Calculated properties

glassy N13Pd21Zr66 by r²SCAN (remark: a learned potential made the glass; this method failed its lab check) => total thermal conductivity (600 K) 8.22 W/(m K)